{"compound": "MgHg2S2Se", "space_group": "P3m1", "system": "(11-20) surface, 6.3 Å film", "method": "PET-OMAD-S (machine-learned potential)", "E_surf [J/m2]": 0.3}
{"compound": "(110) tetragonal C2 Ta1 V1 surface", "space_group": "P4/mmm", "system": "10.8 Å slab", "method": "PET-OMAD-S (machine-learned potential)", "E_surf [J/m2]": 1.4}
{"compound": "Cs2CdF4", "space_group": "I4/mmm", "system": "(001) surface, 14.9 Å film", "method": "DFT-PBE", "E_surf [J/m2]": 0.1}
{"compound": "(110) B1 AlN surface", "system": "4.3 Å slab", "method": "DFT-r2SCAN", "E_surf [J/m2]": 3.9}
{"compound": "(11-20) trigonal C1 Ge3 surface", "space_group": "P3m1", "system": "5.4 Å slab", "method": "PET-OMat-S (machine-learned potential)", "E_surf [J/m2]": 0.5}
{"compound": "(100) tetragonal ordered PbTe0.25S0.25Se0.5 surface", "space_group": "I4/mmm", "system": "6.2 Å slab", "method": "PET-OMat-S (machine-learned potential)", "E_surf [J/m2]": 0.1}
{"compound": "TaW6", "space_group": "C2/m", "system": "(001) surface, 7.0 Å film", "method": "DFT-PBE", "remark": "doubtful: it includes the strain energy of another functional's geometry", "E_surf [J/m2]": 4.0}
{"compound": "Nb2CN", "space_group": "P-3m1", "system": "(10-10) surface, 10.4 Å film", "method": "DFT-PBEsol", "E_surf [J/m2]": 2.7}
{"compound": "(001) pyrite-type CuSe2 surface", "system": "9.1 Å slab", "method": "DFT-PBEsol", "E_surf [J/m2]": 0.3}
{"compound": "(001) orthorhombic Al4 Cu1 surface", "space_group": "Immm", "system": "7.0 Å slab", "method": "DFT-r2SCAN", "remark": "doubtful: it includes the strain energy of another functional's geometry", "E_surf [J/m2]": 1.0}
{"compound": "CaFCl", "space_group": "P63/mmc", "system": "(11-20) surface, 7.8 Å film", "method": "PBE+D3(BJ)", "remark": "doubtful: it includes the strain energy of another functional's geometry", "E_surf [J/m2]": 0.7}
{"compound": "(110) cubic Li2 Pb1 Sn1 surface", "space_group": "Fm-3m", "system": "7.4 Å slab", "method": "WC", "remark": "doubtful: it includes the strain energy of another functional's geometry", "E_surf [J/m2]": 0.6}
{"compound": "(001) orthorhombic CrB surface", "system": "4.3 Å slab", "method": "CHGNet 0.3.0 (machine-learned potential)", "E_surf [J/m2]": 2.4}
{"compound": "(110) Al1 Sb1 surface", "system": "11.0 Å slab", "method": "DFT (LDA)", "remark": "doubtful: it includes the strain energy of another functional's geometry", "E_surf [J/m2]": 0.7}
{"compound": "(001) monoclinic Co1 Cu1 surface", "space_group": "P2/m", "system": "18.2 Å slab", "method": "MEAM (force field)", "E_surf [J/m2]": 1.4}
{"compound": "(11-20) rhombohedral ordered MgS0.5Se0.5 surface", "space_group": "R3m", "system": "6.2 Å slab", "method": "DFT-r2SCAN", "remark": "doubtful: it includes the strain energy of another functional's geometry", "E_surf [J/m2]": 0.6}
{"compound": "(100) matlockite-type BaFCl surface", "space_group": "P4/nmm", "system": "10.9 Å slab", "method": "PET-MAD-S 1.6 (machine-learned potential)", "E_surf [J/m2]": 0.5}
{"compound": "MgBe2As2", "space_group": "P-3m1", "system": "(11-20) surface, 15.1 Å film", "method": "DFT (LDA)", "remark": "doubtful: it includes the strain energy of another functional's geometry", "E_surf [J/m2]": 0.9}
{"compound": "(11-20) rhombohedral ordered In0.4Ga0.6P0.2As0.8 surface", "space_group": "R3m", "system": "4.1 Å slab", "method": "DFT-r2SCAN", "E_surf [J/m2]": 0.5}
{"compound": "(101) tetragonal In1 Te1 surface", "space_group": "I4/mcm", "system": "8.1 Å slab", "method": "DFT-PBE", "remark": "doubtful: it includes the strain energy of another functional's geometry", "E_surf [J/m2]": 0.3}
{"compound": "(100) orthorhombic ordered In0.8Ga0.2As surface", "space_group": "Imm2", "system": "4.3 Å slab", "method": "DFT-PBE", "E_surf [J/m2]": 0.4}
{"compound": "(001) rock-salt HfC surface", "system": "11.5 Å slab", "lab value": "HfC (phase not stated): mean surface energy = 1.825 J/m² (1773 K, multiphase equilibrium)", "method": "DFT (LDA)", "remark": "doubtful: it includes the strain energy of another functional's geometry", "E_surf [J/m2]": 2.1}
{"compound": "(001) scrutinyite-type SnO2 surface", "system": "5.3 Å slab", "method": "DFT-PBEsol", "E_surf [J/m2]": 1.4}
{"compound": "(010) orthorhombic Cd1 Na1 Sb1 surface", "space_group": "Pnma", "system": "11.8 Å slab", "method": "DFT (LDA)", "remark": "doubtful: it includes the strain energy of another functional's geometry", "E_surf [J/m2]": 0.5}
{"compound": "(100) orthorhombic Nb1 Sc1 Si2 surface", "space_group": "Pmn21", "system": "3.7 Å slab", "method": "DFT-PBEsol", "E_surf [J/m2]": 2.0}
{"compound": "Ta2VC3", "space_group": "Immm", "system": "(001) surface, 4.7 Å film", "method": "PET-OMat-S (machine-learned potential)", "E_surf [J/m2]": 3.1}
{"compound": "(111) L12 Fe3Pt surface", "space_group": "Pm-3m", "system": "8.5 Å slab", "method": "WC", "remark": "doubtful: it includes the strain energy of another functional's geometry", "E_surf [J/m2]": 2.5}
{"compound": "Si2CGe", "space_group": "P3m1", "system": "(11-20) surface, 7.0 Å film", "method": "RPBE", "remark": "doubtful: it includes the strain energy of another functional's geometry", "E_surf [J/m2]": 0.2}
{"compound": "(010) orthorhombic Li2 Nb1 O6 Sb1 surface", "space_group": "Amm2", "system": "10.0 Å slab", "method": "MACE-MPA-0 (machine-learned potential)", "E_surf [J/m2]": 0.2}
{"compound": "(11-20) rhombohedral Ba2 N1 surface", "space_group": "R-3m", "system": "3.9 Å slab", "method": "DFT (LDA)", "E_surf [J/m2]": 0.5}
{"compound": "(100) orthorhombic Ni1 Si2 Zr1 surface", "space_group": "Pmn21", "system": "5.8 Å slab", "method": "DFT-PBEsol", "remark": "doubtful: it includes the strain energy of another functional's geometry", "E_surf [J/m2]": 1.7}
{"compound": "(010) monoclinic Cd1 S1 Se2 Zn2 surface", "space_group": "Cm", "system": "4.1 Å slab", "method": "MACE-MPA-0 (machine-learned potential)", "E_surf [J/m2]": 0.2}